Calculated properties

r²SCAN+rVV10 predicts that the reaction H* → H(g) (desorption of a radical) at a surface As atom on otherwise bare β2(2×4)-reconstructed InAs(001) surface (a neighbouring As bears nothing, the dimer is a top one, 2.96 nm² cell) has an initial-state length of the breaking As–H bond of 1.51 angstrom.